Simulation summary

With HISS, we obtain for SrCuMnTe3 (P2_1/m, monoclinic) a highest spin moment of any atom of 4.435 μB.
With r2SCAN, we obtain for a neutral Zr interstitial in ZrPS (C2/m) (30-atom cell) a density of states within about 0.4 eV of the Fermi energy of 0.201 states/eV per atom.
With HSE12, we obtain for PbRuO3 (P21/m) (remark: doubtful) a me* of 1.45 mₑ.
Calculations on the (001) surface of Sc4CSn2 (I4/mmm) (22.2 Å film) with MS0 (remark: doubtful: it includes the strain energy of another functional's geometry) yield a surface energy σ of 0.70 J m-2.
With r2SCAN+SOC, we obtain for a neutral Cu vacancy (next to 5 Cu and 7 Pt) in Pt2Cu (P3m1) (36-atom cell, Pt-rich) (remark: doubtful: it includes the strain energy of another functional's geometry) a defect formation energy of 0.84 eV.
Calculations on Co replacing Ge in α-GeSe (1 in 16) with SOGGA11 yield a net magnetic moment of the simulation cell (spin only) of 2.954 μB and a highest spin moment of any atom of 2.132 μB.
Calculations on a sheet of LiZnCl3 (Cmc21) (3 layers) with vdW-DF3-opt2 yield a directional harmonic mean hole mass ⟨1/mh*⟩⁻¹ of 4.378 mₑ.
Calculations on Ca substituting for Mg in Rb2MgZn2Se4 (C2/m) (1 in 4) with PBEsol+D3 (remark: doubtful: it includes the strain energy of another functional's geometry) yield a substitution energy E_sub of -1.56 eV.
Calculations on Ni2ZnAl2 (P-3m1) with MS-PBEl yield a density of states within about 0.2 eV of the Fermi energy of 0.414 states/eV per atom.
Calculations on a neutral O-site vacancy (next to 1 Ca and 5 Mg) in CaMg6VO8 (P4/mmm, tetragonal) (32-atom cell) with HSE06 (remark: doubtful) yield a theoretical widest band gap in the vicinity of the Fermi level of 2.550 eV.
Calculations on Pd2Sn2Te5Se3 (P1) with r2SCAN (remark: doubtful: it includes the strain energy of another functional's geometry) yield an E_form of -0.16 eV/atom.
Calculations on an atomically thin sheet of HfTiSnS6 (R3, rhombohedral) (1 layer) with PET-OMat-S+D3(BJ) (machine-learned potential) yield an E_form of -1.06 eV/atom.